Calculated properties

compound; case; method; calculated bandgap [eV]
GaSbSe3; freestanding sheet; HSE06@PBE; 0.78